DFT results

* tBuNH2 adsorbed on Si(100)-(2×1), with one H on each dimer atom, adsorbed as the whole molecule, 0.85 per square nanometre: rev-vdW-DF2//r²SCAN+rVV10 (remark: not checked against measurements) adsorption energy (negative if bound) -0.30 eV
* bare TiN(100), reaction [C4H9O3P]H* + MoCl5 → [C4H9O3P]MoCl4* + HCl at a full inhibitor layer of butylphosphonic acid (bound by BuPO3H2 → PC4H10O3* + ½ H2; 5.6 per nm²), less one molecule per cell,, 1.78 nm² cell: optB88-vdW//r²SCAN+rVV10 (remark: not checked against measurements; other bonds change too) reaction energy (from the separated reactants to the adsorbed products) -0.46 eV
* corundum (aluminum oxide), Coᵢ, defect charge of +3: r2SCAN (remark: such values missed their lab check, which had only other elements) initial-state Al 2p binding-energy shift from the perfect crystal (mean over 2 atoms 2.3 Å from the defect's centre) 1.46 eV, initial-state Al 2p binding-energy shift from the perfect crystal (mean over 6 atoms 2.8 Å from the defect's centre) 1.27 eV
* am-SiO₂ with a surface OH concentration of 4.1 per nm², Si atom (in C4H13N2Si; bonded to H and 2 N, and to O of the surface) of the adsorbed product of the step O-H* + SiH(NMe2)3 → O-SiH(NMe2)2* + HNMe2, coverage 0.69 × 10¹⁴ cm⁻²: PBEsol ΔSCF on r²SCAN+rVV10 geometries (remark: its lab check passed, but had no case like this; one small patch, and a learned potential made the glass; the surface is metastable, as it has a lower form; the product may have lower forms) core-level Si 2p3/2 binding energy (from the vacuum level of the adsorbate-free surface, calibrated to one measured line) 107.11 eV, core-level Si 2p3/2 binding-energy shift (relative to the substrate's own line) -1.47 eV
* the reaction AlH(Me-amd)* → AlH* + Me-amd* on Ni(111), Me-amd: N,N'-dimethylacetamidinate: rev-vdW-DF2 (remark: this method missed its lab check) activation barrier from the adsorbed reactant 0.41 eV
* amorphous Si3N4 with 4.3 NH2 and 4.3 NH per nm², reaction NH2* + PhCOOH → C7H5O2* + NH3 (PhCOOH = benzoic acid), 1.16 nm² cell, gas at 10 Pa: transition-state theory on r²SCAN+rVV10 (remark: not checked against measurements; its edge-sharing tetrahedra may be unusually reactive; one patch of a glass that a learned potential made; the slab has a lower form) Arrhenius activation energy of desorption of the gaseous product (250 °C) 0.22 eV, log10 of the prefactor of desorption of the gaseous product in s⁻¹ (250 °C) 15.0, log10 of the rate constant of desorption of the gaseous product in s⁻¹ (250 °C) 12.8
* an interstitial H2 molecule in amorphous InGaZnO4 of low density (4.75 g/cm³), Fermi level at the conduction band minimum, against H2 gas: HISS (remark: a learned potential made the glass; not checked against measurements) standard deviation over sites beside voids of the formation energy (charge 0, where H2 stays whole) 0.03 eV
* interstitial N in a stack of amorphous Al2O3 between TiN(001) electrodes, 1.7 Å from the electrode's outer plane at interface 1, 8.6×10¹³ per cm²: HSE06 (remark: one site in one model) number of Bader electrons that the electrode gains from the defect -1.63, Bader charge of the N atom -1.87 e
* gas-phase reaction Al(NMe2)2(OiPr) → Al(NMe2)2 + OiPr: a collision-limit estimate on PBE0-D3(BJ) (remark: not checked against measurements) log10 of an upper bound on the high-pressure rate constant in s⁻¹ (200 °C) -30.9, log10 of an upper bound on the high-pressure rate constant in s⁻¹ (300 °C) -22.0, log10 of an upper bound on the high-pressure rate constant in s⁻¹ (400 °C) -15.7
* OH-terminated m-HfO₂(-111) (terminal OH: 2.3 nm⁻², bridging OH: 2.3 nm⁻²), surface Hf atom (bonded to 6 O, and to N of the adsorbate; 1.5 Å below the adsorbate-free surface's top heavy atom) beside intact adsorbed SiMe2(NMe2)2, coverage 0.76 × 10¹⁴ cm⁻²: PBEsol ΔSCF on r²SCAN+rVV10 geometries (remark: its lab check passed, but had no case like this; its calibration, in a metal, may not carry over; less sure for a transition metal in a compound) core-level Hf 4f7/2 binding energy (from the vacuum level of the adsorbate-free surface, calibrated to one measured line) 21.19 eV
* F/m-ZrO₂(-111) (bare surface), coverage of 0.75 × 10¹⁴ cm⁻²: r²SCAN+rVV10 deformation energy of the surface 2.27 eV, interaction energy of the deformed adsorbate and surface -5.41 eV, nonlocal dispersion term of the adsorption energy -0.13 eV, zero-point energy change on adsorption 0.05 eV, highest harmonic wavenumber of the adsorbate 466 cm-1
* LaRhGe₂ in Cmcm, orthorhombic, DFT-r2SCAN optimised structure, c0 < a0 < b0: HSE06 + Boltzmann transport with a constant mean free path (remark: not checked against measurements) transverse orbital magnetoresistance Δρ/ρ (averaged over three axes, with field times mean free path at 100 T nm) 2.0 %, transverse orbital magnetoresistance Δρ/ρ (averaged over three axes, with field times mean free path at 1000 T nm) 43 %, longitudinal orbital magnetoresistance Δρ/ρ (averaged over three axes, with field times mean free path at 100 T nm) 0.85 %, longitudinal orbital magnetoresistance Δρ/ρ (averaged over three axes, with field times mean free path at 1000 T nm) 20 %
* single Al-for-Ni substitution 0.5 Å under the mixed Ni–Si termination of NiSi(111), cell edges b₀ < a₀ < c₀: RPBE on rescaled rev-vdW-DF2 geometries (remark: the same calculation in rev-vdW-DF2 missed its lab check on pure metals) substitution energy (Al taken from solid Al, Ni returned to ferromagnetic solid Ni) 0.39 eV, segregation energy (from the like site 4.0 Å deep, negative if this site is favored) -1.40 eV
* CHNH₂ on the Al-terminated (100) surface of RuAl: rev-vdW-DF2 (remark: this method missed its lab check) formation energy (against CH4(g), NH3(g) and H2(g)) 1.47 eV
* atomic C on the Ru(10-10) surface, 1.4 C atoms/nm², most stable site: rev-vdW-DF2 height of C above the clean surface's top atoms 0.65 Å, distance from C to the nearest Ru 1.97 Å, Bader charge of C -0.64 e
* Si-doped anatase TiO₂ (1 Si replacing Ti per 8 f.u.), -2% biaxially strained (101) film, Cm structure: LDA (remark: not checked against measurements) strain energy relative to the stress-free cell 21.8 meV per formula unit, mean in-plane stress (positive if tensile) -5.3 GPa
* 4-layer stack of H-MoTe2 in AbA BcB CaC AbA stacking, site letters run upward through the stack, cations lowercase and anions uppercase: LDA (remark: not checked against measurements) lattice constant (fixed at the lone layer's) 3.465 Å, electrostatic potential step (vacuum above minus below) -209.0 mV, out-of-plane 2D polarization (positive upward) -1.851 pC/m
* thermal ALD of Ir on Ir(211) from Ir(acetylacetonate)(CO)₂, followed by O₃, doses: 10 Pa for 2 s then 100 Pa for 10 s, with 5 s purges, acac: acetylacetonate: a mean-field microkinetic model on r²SCAN+rVV10//rev-vdW-DF2 (worse than guessing on published processes) (remark: this model missed its lab check; every site acts as a step edge in the model; the precursor already loosens a ligand as it lands; the model has no sink for the precursor's carbon, so any that stays limits growth) lowest temperature of the ALD window (scanned from 50 to 400 °C) 200 °C
* amorphous 3:1:1 indium-gallium-zinc oxide, In atom (bonded to 5 O; 3.25 Å from the defect) at interstitial H (charge -1; as H on metal; nearest metals In at 1.8 Å, Ga at 1.9 Å, In at 2.8 Å, In at 3.0 Å and In at 3.2 Å): r2SCAN (remark: such values missed their lab check, which had only other elements; a learned potential made the glass; usually not the lowest form at this charge) quadrupole coupling C_Q of ¹¹⁵In 133 MHz, field-gradient asymmetry η 0.36
* diamond (carbon), Os_C, net magnetization 0 μB (q = 0), 1 μB (q = -1): r2SCAN (remark: one charge would lose its carrier to a band; such values missed their lab check) emission width at 0 K (hole capture at charge -1) 0.22 eV
* interstitial C at the coincidence interface of B20 CoSi(001) with two sheets of graphene, most stable interstitial site, one solute atom per 0.77 nm², matched at 4:15 surface cells, rotated by 15°, graphene strained by 0.8% and -3%: r²SCAN+rVV10 (remark: not checked against measurements; an idealized interface, with no sites tried inside the graphene; may not be fully relaxed; the host has moments that may be an artifact; the interface was relaxed in a higher electronic state) segregation energy from an interstitial site in bulk CoSi (negative if bound) -2.62 eV
* reaction (EtCp)* → cyclo[C(CHCH3)CHCHCHCH]* + H* on Ru/Si-terminated CsCl-type RuSi(110): RPBE//rev-vdW-DF2 (remark: not checked against measurements) reaction energy (each species adsorbed separately) 0.25 eV
* isolated cobalt adatom on a two-layer pseudomorphic cobalt film on the (100) surface of copper: PBEsol (remark: the same calculation in r2SCAN+rVV10 missed its lab check on metal adatoms; the added element's arrangement is assumed) adsorption energy from the free atom (negative if bound) -5.006 eV
* gaseous GaFCl2: rev-vdW-DF2//r²SCAN+rVV10 (remark: only r2SCAN+rVV10 has a lab check's verdict) dimerisation energy (per dimer, negative if bound) -1.42 eV
* D022 Al3Hf in I4/mmm, D022 structure: r2SCAN (remark: not checked against measurements) share of the Fermi surface area (open sheets) 72 %, share of the Fermi surface area (closed hole pockets) 28 %
* Y6Pt13Ga4 in Im-3m, r2SCAN structure: LAK + Boltzmann transport with a constant mean free path (remark: not checked against measurements) transverse orbital magnetoresistance Δρ/ρ (averaged over three axes, with field times mean free path at 100 T nm) 3.2 %, transverse orbital magnetoresistance Δρ/ρ (averaged over three axes, with field times mean free path at 1000 T nm) 64 %, longitudinal orbital magnetoresistance Δρ/ρ (averaged over three axes, with field times mean free path at 100 T nm) 1.4 %, longitudinal orbital magnetoresistance Δρ/ρ (averaged over three axes, with field times mean free path at 1000 T nm) 24 %
* gas-phase reaction HfCl3(O2CH) → HfHCl3 + CO2: PBE0-D3(BJ) (remark: not checked against measurements) reaction enthalpy at 298 K 174.6 kJ/mol, reaction entropy at 298 K and 1 bar 142 J/(mol K)
* amorphous LaAlO3, reaction La-O + H2O → La-OH + H-O of one molecule with one La-O bond, at one 2.5 Å bond picked as typical, with the attacked La bonded to 8 O, and the leaving O to 1 Al and 3 La at angles of 92°, 98° and 104° to the bond: PBE0-D3(BJ) on r²SCAN+rVV10 geometries (remark: barely checked against measurements; a learned potential made the glass; other bonds change too; probably about 0.2 eV too low, to judge by coupled cluster on molecules; the search is unsure in glasses with a metal; the attacked bond doesn't fully break; a higher saddle may lie on the way) transition-state energy (relative to the free gas and the empty glass) 0.41 eV
* Hg at the Σ9 (221)[1-10] symmetric tilt grain boundary in fcc Al, substituting on the most open Al site, one solute atom per 0.96 nm²: r2SCAN (remark: this method missed its lab check) segregation energy from a substitutional site in bulk Al (negative if bound) -0.42 eV
* 2H-WS2 in P63/mmc, interstitial P: HSE06 (remark: a lower state may be missing; this method missed its lab check on levels) zero phonon line (electron capture at charge 0) 1.44 eV, relaxation energy (electron capture at charge 0) 0.08 eV, mean phonon energy (electron capture at charge 0) 40 meV, lower bound on the Huang Rhys factor (electron capture at charge 0) 2.0, classical barrier to nonradiative capture (electron capture at charge 0) 5.94 eV, emission peak if radiative (electron capture at charge 0) 1.36 eV
* chlorine in the core of the Σ = 19 (116)[1-10] symmetric tilt CSL boundary in bcc molybdenum, interstitial impurity, 1.63 impurity atoms per nm²: r2SCAN shortest Cl-Mo distance 2.41 Å, Bader charge of the Cl solute -0.88 e, expansion normal to the boundary, relative to the clean one 0.14 Å
* near-interface H interstitial in Si₃N₄/Si(001), on the a-Si₃N₄ side, 4.3 Å from interface 2, bonds: 1 N at charge +1, 1 Si at charge -1: HSE06 (remark: one site in one model; this method missed its lab check) isotropic H-1 hyperfine coupling of the atom with the most spin (charge state 0) 731.0 MHz